HSE06 on r²SCAN geometries gives an H atom (neighbours In at 1.95 Å (which has 5 O), In at 1.98 Å (5 O); nearest O at 2.59 and 2.63 Å) at an O vacancy holding one H (charge +1; as H on metal; the missing O was bonded to 3 In and 1 Zn; nearest metals In at 2.0 Å, In at 2.1 Å, Zn at 2.5 Å, In at 2.6 Å and Zn at 3.2 Å) in a-InGaZnO (In:Ga:Zn = 2:1:3) (remark: such values missed their lab check, which had only other elements; a learned potential made the glass) an electric quadrupole coupling constant C_Q of the ²H nucleus of 0.057 MHz and an electric field gradient asymmetry parameter of 0.07.
PBEsol on r²SCAN geometries gives Cr diffusing by the vacancy mechanism in ruthenium monoaluminide (Pm-3m, cubic) (replacing aluminum, with an aluminum-site vacancy as its partner) (remark: not checked against measurements; activation energies built on it missed their lab check) a 3D migration barrier of 3.54 eV and a highest transition-state energy among the impurity hops, referenced to the ground-state impurity–vacancy complex of 3.54 eV.